First-principles data

Q: What does HISS give for the intermetallic Rh₄Cu(110) surface (I4/m, No. 87) (4.2-Å-thick slab) (remark: doubtful: it includes the strain energy of another functional's geometry)?
A: The specific surface energy is 2.7 J/m^2.

Q: What does HSE give for the intermetallic Sc₂Pd₂Sn(100) surface (P4/mbm, No. 127) (15.0-Å-thick slab) (remark: doubtful: it includes the strain energy of another functional's geometry)?
A: The specific surface energy is 1.4 J/m^2.

Q: What does r²SCAN+SOC give for a (010) slab of La₂WMoC₃ (lanthanum tungsten molybdenum carbide) (Cm, No. 8) (8.5-Å-thick slab) (remark: doubtful: it includes the strain energy of another functional's geometry)?
A: The specific surface energy is 1.6 J/m^2.

Task: estimate the PBEsol+SOC result for a (112̄0) slab of CsEuS₂ (cesium europium sulfide) (R3̄m, No. 166) (4.1-Å-thick slab).
Answer: specific surface energy 0.5 J/m^2

Q: What does optB88-vdW give for the intermetallic La₅Ir₂(001) surface (C2/c, No. 15) (10.9-Å-thick slab) (remark: doubtful: it includes the strain energy of another functional's geometry)?
A: The specific surface energy is 1.2 J/m^2.

Task: estimate the GGA-PBEsol result for the (10-11) surface of Mn2Te3 (P63/mcm) (8.1 Å film).
Answer: specific surface energy 0.5 J/m^2

Task: estimate the EAM (force field) result for the intermetallic TiNi₂Cu(110) surface (P4/mmm, No. 123) (6.4-Å-thick slab).
Answer: specific surface energy 1.6 J/m^2

Q: What does EAM (force field) give for the intermetallic TaW₅Mo₄(110) surface (P4/mmm, No. 123) (6.7-Å-thick slab)?
A: The specific surface energy is 2.3 J/m^2.

Q: What does HISS+SOC give for the intermetallic BaCaHgBi₂(110) surface (Cmc2₁, No. 36) (9.4-Å-thick slab) (remark: doubtful: it includes the strain energy of another functional's geometry)?
A: The specific surface energy is 0.6 J/m^2.

Task: estimate the vdW-DF2 result for the intermetallic Mg₂Au₄CuSn(101̄0) surface (R3̄m, No. 166) (5.3-Å-thick slab) (remark: doubtful: it includes the strain energy of another functional's geometry).
Answer: specific surface energy 0.3 J/m^2

Task: estimate the r²SCAN result for the (110) surface of Co5Ga4Al (P4/mmm) (4.0 Å film) (remark: doubtful: it includes the strain energy of another functional's geometry).
Answer: specific surface energy 1.7 J/m^2

Q: What does r²SCAN give for the intermetallic AgCu₅(110) surface (P4/mmm, No. 123) (7.5-Å-thick slab)?
A: The specific surface energy is 1.5 J/m^2.

Task: estimate the HSEsol+SOC result for the LaAsP(001) surface (P2₁/c, No. 14) (10.1-Å-thick slab) (remark: doubtful: it includes the strain energy of another functional's geometry).
Answer: specific surface energy 1.1 J/m^2

Q: What does HSE give for the intermetallic Y₅RuAg₄(101) surface (P4/mmm, No. 123) (10.3-Å-thick slab) (remark: doubtful: it includes the strain energy of another functional's geometry)?
A: The specific surface energy is 1.2 J/m^2.

Q: What does r²SCAN+D4 give for the (11-20) surface of BaCu2Se2 (P-3m1) (10.4 Å film) (remark: doubtful: it includes the strain energy of another functional's geometry)?
A: The specific surface energy is 0.4 J/m^2.

Q: What does GGA-PBEsol give for the intermetallic MoNi₂Zn(110) surface (P4/mmm, No. 123) (9.3-Å-thick slab)?
A: The specific surface energy is 2.5 J/m^2.

Task: estimate the GGA-PBEsol result for the (001) surface of Hf4S (P2/c) (5.7 Å film).
Answer: specific surface energy 2.0 J/m^2

Q: What does HSE give for the intermetallic Y₂Cu₂Ga(010) surface (C2/c, No. 15) (8.1-Å-thick slab) (remark: doubtful: it includes the strain energy of another functional's geometry)?
A: The specific surface energy is 1.3 J/m^2.

Task: estimate the r²SCAN+D3(BJ)-ATM+SOC result for the intermetallic HfTa₄Nb₅(101) surface (P4/mmm, No. 123) (9.7-Å-thick slab) (remark: doubtful: it includes the strain energy of another functional's geometry).
Answer: specific surface energy 2.7 J/m^2

Q: What does r²SCAN+rVV10 give for a (100) slab of Cd₂HgTe₃ (cadmium mercury telluride) (Pmn2₁, No. 31) (6.9-Å-thick slab)?
A: The specific surface energy is 0.3 J/m^2.

Q: What does optB88-vdW give for the Ga₅PAs₂Sb₂(100) surface (I4̄m2, No. 119) (6.2-Å-thick slab) (remark: doubtful: it includes the strain energy of another functional's geometry)?
A: The specific surface energy is 0.7 J/m^2.

Q: What does GGA-PBEsol give for the intermetallic Hf₃Ir₂CuAl₃(101̄0) surface (P6̄2m, No. 189) (18.6-Å-thick slab)?
A: The specific surface energy is 2.4 J/m^2.

Task: estimate the PET-OMAD-S (machine-learned potential) result for the intermetallic Ru₄Pt(101̄0) surface (P6₃/mmc, No. 194) (7.0-Å-thick slab).
Answer: specific surface energy 2.8 J/m^2

Task: estimate the r²SCAN+D4 result for the orthorhombic sodium fluoborate(100) surface (6.8-Å-thick slab) (remark: doubtful: it includes the strain energy of another functional's geometry).
Answer: specific surface energy 0.2 J/m^2